| compound | space group | case | functional | remark | result |
|---|---|---|---|---|---|
| W2S3Se | Pmm2 | -1% uniaxial strain along [001] | PET-OMAD-S+D3(BJ) (machine-learned potential) | - | V/N 17.0 Å³ per atom |
| rhombohedral GaAu3Mg3Sb | R3m, rhombohedral | - | MACE-MPA-0 (machine-learned potential) | without LO-TO splitting | top zone-centre optical mode 280 cm^-1 |
| tetragonal Mo3W | P4/mmm, tetragonal | +1.5% biaxial strain in the (001) plane | EAM (force field) | - | V/N 16.0 Å³ per atom |
| AsTaF8 | Cmmm | at 0.5 GPa | PBE+D3(BJ) | - | V/N 14.8 Å³ per atom |
| tetragonal WHfO5 | I4mm, tetragonal | at 9 GPa | LAK | doubtful | hole effective mass mh* harmonically averaged over directions 1.598 m0 |
| Pb2TeS | P-4m2 | - | DFT-PBE | - | V/N 42.3 Å³ per atom |
| monoclinic GePS3 | Pc, monoclinic | on the lattice of SnPS3 | hybrid DFT (HSE06) | - | calculated band-gap energy 2.99 eV |
| Hf8N5 | P-4m2 | +1.2% uniaxial strain along [001] | DFT-PBEsol | - | electronic density of states near the Fermi level (within about 0.4 eV) 0.427 states/eV per atom; uniaxial stress σ (positive in tension) 3.644 GPa |
| hexagonal Cs3ClBr2 | P-6m2, hexagonal | - | PET-MAD-S 1.6 (machine-learned potential) | - | heat of formation -2.15 eV atom⁻¹ |
| trigonal Sc2Ge2Te5 | P-3m1, trigonal | - | rev-vdW-DF2 | - | electron band mass 0.49 m0 |
| SnBeSe2 | R-3m | - | MS2 | doubtful: it includes the strain energy of another functional's geometry | heat of formation -0.27 eV atom⁻¹ |
| WTe2 | - | 2D slab | MS2 | - | work function φ 4.57 eV |
| hexagonal GaInSe2 | P-6m2, hexagonal | +1.6% biaxial strain in the (0001) plane | r2SCAN+D3(BJ) | - | electron band mass 0.12 m0 |
| K5AgSe3 | P-62m | - | DFT-PBEsol | - | frequency of the lowest Γ-point optical mode (negative values denote imaginary frequencies) 24.86 cm^-1 |
| cubic SnPtAg2 | F-43m, cubic | - | MACE-MPA-0 (machine-learned potential) | - | elastic stiffness coefficient c11 103.0 GPa; elastic stiffness coefficient c12 104.0 GPa; elastic stiffness coefficient c44 38.77 GPa |
| monoclinic Al2In3YN6 | Cm, monoclinic | - | PBE+D2 | - | electron band mass 0.16 m0 |
| Al2SeS | P-6m2 | - | HSE06@PBE | - | calculated direct band gap 3.079 eV |
| trigonal In7Cu3Ni4 | P3m1, trigonal | at 20 GPa | DFT-PBEsol | doubtful | V/N 14.9 Å³ per atom |
| MnFeBr4 | - | sheet | hybrid DFT (HSE06) | - | maximum site-projected spin moment 4.516 μB |
| rhombohedral AlInPSb | R3m, rhombohedral | - | DFT-PBE | doubtful: the gap is so narrow that the bands may be crossed or inverted | calculated direct band gap 0.075 eV |
| trigonal MoW2O9 | P-3m1, trigonal | - | PET-OMat-S (machine-learned potential) | - | K0 210 GPa |
| orthorhombic GaB3N3P | Pmm2, orthorhombic | - | vdW-DF-cx | - | hole effective mass mh* harmonically averaged over directions 0.476 m0 |
| tetragonal LuLaMgO4 | I4mm, tetragonal | at 12 GPa | MACE-MPA-0 (machine-learned potential) | - | V/N 11.8 Å³ per atom |
| tetragonal BaFBr | P4/nmm, tetragonal | on the lattice of BaFCl | PBEsol+D3 | - | hole effective mass mh* harmonically averaged over directions 0.963 m0 |